MACE-MPA-0 (machine-learned potential) run on HfTi2V2N5 (I4/mmm) finished: minimum optical phonon frequency ω_min at the Γ point (imaginary modes negative) = 90.14 cm⁻¹
HSE06 run on Si11C (Pmm2), neutral Si interstitial, 48-atom cell finished: theoretical maximum gap around the Fermi energy = 0.577 eV, theoretical E_gap (HOMO-LUMO) = 0.577 eV
rVV10 run on ZrSSe (Pmn21), neutral S vacancy (site 2 of 2), 24-atom cell, from the pure elements finished: formation energy = 3.9 eV
PET-OMat-S (machine-learned potential) run on Ag2TeI6, Te-site Bi in a sheet, 1 of 4 replaced finished: energy of substitution = -1.1 eV
PBEsol run on AgCu4(001) surface (P4/nmm), 17.1-Å-thick slab finished: surface energy γ = 1.0 J m⁻²
r2SCAN run on TbFe4Al8 (I4/mmm) finished: D(E) averaged from about 0.4 eV below to about 0.4 eV above EF = 0.523 states/eV per atom, spin polarisation in the vicinity of the Fermi level = -45.85 %, maximum local spin moment = 5.827 μ_B
r2SCAN run on Ti2RuSi2(100) surface (P4/mbm), 12.3-Å-thick slab finished: mean nearest-neighbour (NN) spacing = 2.464 Å, height difference between the highest and lowest nuclei in the film = 11.22 Å, shortest nearest-neighbor distance = 2.380 Å
HSE06 run on TiVAl2 (P4/mmm), neutral vanadium-site vacancy, supercell of 36 atoms finished: D(E) averaged from about 0.4 eV below to about 0.4 eV above EF = 0.472 states/eV per atom
HSE06 run on RhPd2Cu5 (I4/mmm), neutral Rh on the Pd site, 32-site supercell, all Δμ = 0 relative to the elemental phases (remark: doubtful: it includes the strain energy of another functional's geometry) finished: formation energy = 0.8 eV
r2SCAN run on Al2In4N5As (Cm) finished: average distance from In to its 3 nearest neighbors = 2.186 Å, average distance from Al to its 3 nearest neighbors = 1.911 Å
LDA run on MnPt2Se6 (C2/m) finished: maximum local spin moment = 2.856 μ_B
LDA run on tin ditelluride (SnTe2) (Pa-3) (remark: doubtful) finished: D(E) averaged from about 0.4 eV below to about 0.4 eV above EF = 0.568 states/eV per atom
PBEsol run on Na2UO3 (C2/m), (010) surface, 10.2 Å film finished: maximum local spin moment = 1.487 μ_B
r2SCAN run on TiNi2Si6(10-10) surface (P-3m1), 12.8-Å-thick slab finished: work function Φ = 4.9 eV
PET-MAD-S 1.6 (machine-learned potential) run on Zn5S3Se2(100) surface (Imm2), 5.8-Å-thick slab finished: surface energy γ = 0.5 J m⁻²
HSE06 run on Mg3Hf2TiN6, (100) thin film, with a thickness of about 13 Å, orientation given in the ordered crystal's own axes finished: theoretical smallest direct gap = 2.002 eV